When TiVO(PO4) (C2/c) is calculated with a study of an altermagnet's splitting in HSE06 (with r²SCAN's k-mesh correction) (remark: from a coarse k-mesh), the HSE06-calculated average altermagnetic (AM) splitting of opposite-spin bands is 0.052 eV. When BiCrO3 (R3c) is calculated with a study of an altermagnet's splitting in HSE06 (with r²SCAN's k-mesh correction) (remark: from a coarse k-mesh), the HSE06-calculated average altermagnetic (AM) splitting of opposite-spin bands is 0.036 eV. We ran a study of an altermagnet's splitting in HSE06 (with r²SCAN's k-mesh correction) on NbTcO4 (I41md) (remark: from a coarse k-mesh) and found that its HSE06-calculated average altermagnetic (AM) splitting of opposite-spin bands is 0.138 eV. When ramsdellite MnO2 is calculated with a study of an altermagnet's splitting in HSE06 (with r²SCAN+U+rVV10's k-mesh correction) (remark: from a coarse k-mesh), the HSE06-calculated average altermagnetic (AM) splitting of opposite-spin bands is 0.036 eV. When Mn4FeCl10 (Pnnm) is calculated with a study of an altermagnet's splitting in HSE06 (with r²SCAN's k-mesh correction) (remark: from a coarse k-mesh), the HSE06-calculated average altermagnetic (AM) splitting of opposite-spin bands is 0.082 eV. When KMnH3 (Cmcm) is calculated with a test of r²SCAN's magnetic order (no splitting calculated), the HSE06-calculated average altermagnetic (AM) splitting of opposite-spin bands is 0.000 eV. When Na2MnCl4 (Pbam) is calculated with a study of an altermagnet's splitting in HSE06 (with r²SCAN+U's k-mesh correction), the HSE06-calculated average altermagnetic (AM) splitting of opposite-spin bands is 0.003 eV. When brownmillerite Sr2Co2O5 (Pnma) is calculated with a test of r²SCAN+U+rVV10's magnetic order (no splitting calculated), the HSE06-calculated average altermagnetic (AM) splitting of opposite-spin bands is 0.000 eV. When MgMn3Te4 (P-4m2) is calculated with a test of r²SCAN+rVV10's magnetic order (no splitting calculated), the HSE06-calculated average altermagnetic (AM) splitting of opposite-spin bands is 0.000 eV. When AgF2 (Cmce) is calculated with a study of an altermagnet's splitting in HSE06 (with r²SCAN's k-mesh correction), the HSE06-calculated average altermagnetic (AM) splitting of opposite-spin bands is 0.052 eV. We ran a test of r²SCAN+U's magnetic order (no splitting calculated) on FeTaO4 (C2/m) and found that its HSE06-calculated average altermagnetic (AM) splitting of opposite-spin bands is 0.000 eV. When CaMnO2 (C2/c) is calculated with a study of an altermagnet's splitting in HSE06 (with r²SCAN+U's k-mesh correction), the HSE06-calculated average altermagnetic (AM) splitting of opposite-spin bands is 0.028 eV. When distorted infinite-layer CaFeO2 is calculated with a test of r²SCAN's magnetic order (no splitting calculated), the HSE06-calculated average altermagnetic (AM) splitting of opposite-spin bands is 0.000 eV. When FeF4 (P21/c) is calculated with a test of r²SCAN+U's magnetic order (no splitting calculated), the HSE06-calculated average altermagnetic (AM) splitting of opposite-spin bands is 0.000 eV. When Mn(OH)Cl (Pnma) is calculated with a test of r²SCAN+U+rVV10's magnetic order (no splitting calculated), the HSE06-calculated average altermagnetic (AM) splitting of opposite-spin bands is 0.000 eV. We ran a study of an altermagnet's splitting in HSE06 (with r²SCAN's k-mesh correction) on MgMnS2 (P2221) (remark: from a coarse k-mesh) and found that its HSE06-calculated average altermagnetic (AM) splitting of opposite-spin bands is 0.107 eV. When Cs2ReF6 (P-3m1) is calculated with a test of r²SCAN+rVV10's magnetic order (no splitting calculated), the HSE06-calculated average altermagnetic (AM) splitting of opposite-spin bands is 0.000 eV. We ran a test of r²SCAN+U's magnetic order (no splitting calculated) on KCoMnF7 (P-1) and found that its HSE06-calculated average altermagnetic (AM) splitting of opposite-spin bands is 0.000 eV. We ran a study of an altermagnet's splitting in HSE06 (with r²SCAN's k-mesh correction) on V2SbI (P-6m2) (remark: from a coarse k-mesh) and found that its HSE06-calculated average altermagnetic (AM) splitting of opposite-spin bands is 0.078 eV. When Ruddlesden–Popper Sr3Co2O5Cl2 is calculated with a test of r²SCAN's magnetic order (no splitting calculated), the HSE06-calculated average altermagnetic (AM) splitting of opposite-spin bands is 0.000 eV. When NaPbCu2F7 (Cc) is calculated with a study of an altermagnet's splitting in HSE06 (with r²SCAN's k-mesh correction) (remark: from a coarse k-mesh), the HSE06-calculated average altermagnetic (AM) splitting of opposite-spin bands is 0.041 eV. When MnSc2S4 (Fd-3m) is calculated with a test of r²SCAN's magnetic order (no splitting calculated), the HSE06-calculated average altermagnetic (AM) splitting of opposite-spin bands is 0.000 eV. When GdNbH8 (C2/c) is calculated with a test of r²SCAN's magnetic order (no splitting calculated), the HSE06-calculated average altermagnetic (AM) splitting of opposite-spin bands is 0.000 eV. We ran a test of r²SCAN+U's magnetic order (no splitting calculated) on Ni2O3 (R-3c) and found that its HSE06-calculated average altermagnetic (AM) splitting of opposite-spin bands is 0.000 eV.